Simulation summary

1. O in an interstitial site at the Σ5 (310)[001] symmetric tilt grain boundary of fcc Cu, areal density of 1 O per 0.20 nm² of interface, extension normal to the interface at 0 K, in-plane cell vectors frozen, 40-site bicrystal, minimum width 3.6 Å, interfaces 12 Å apart, strain relative to the O-free bicrystal length, tensile stress positive: DFT (r2SCAN) (remark: a rearranged structure's, as it has already given way in part) normal stress (at 15% strain) 9.9 GPa, normal stress (at 18% strain) 10.6 GPa, normal stress (at 21% strain) 11.8 GPa, normal stress (at 21.75% strain) 12.2 GPa
2. a perfect crystal of bcc Mo, pulled normal to (332) at 0 K with the lateral lattice held and no shear, in its smallest cell, which allows no slip, tension positive: DFT (r2SCAN) normal stress (at 0% strain) -0.1 GPa, normal stress (at 3% strain) 11.0 GPa, normal stress (at 6% strain) 19.7 GPa, normal stress (at 9% strain) 26.4 GPa, normal stress (at 12% strain) 31.5 GPa, normal stress (at 15% strain) 35.4 GPa
3. Σ9 (221)[1-10] symmetric tilt grain boundary in face-centred cubic Au with Tl replacing Au at the boundary, areal density of 1 Tl per 0.51 nm² of interface, extension normal to the interface at 0 K, in-plane cell vectors frozen, 76-site bicrystal, minimum width 5.8 Å, interfaces 13 Å apart, strain relative to the Tl-free bicrystal length, tensile stress positive: DFT (PBEsol) normal stress (at 0% strain) -0.9 GPa, normal stress (at 3% strain) 4.2 GPa, normal stress (at 6% strain) 7.7 GPa, normal stress (at 9% strain) 9.8 GPa, normal stress (at 10.5% strain) 10.5 GPa, normal stress (at 11.25% strain) 10.9 GPa
4. (0001) twin boundary in WC-type TaN, elongated normal to the grain boundary at 0 K with transverse dimensions constrained, 16-site bicrystal of least width 2.9 Å, boundaries separated by 11 Å, 520 eV plane-wave cutoff, strain based on the clean bicrystal's length, positive values tensile: DFT (r2SCAN) normal stress (at 0% strain) -0.2 GPa, normal stress (at 3% strain) 22.3 GPa, normal stress (at 6% strain) 41.5 GPa, normal stress (at 9% strain) 57.8 GPa, normal stress (at 12% strain) 71.4 GPa, normal stress (at 15% strain) 82.9 GPa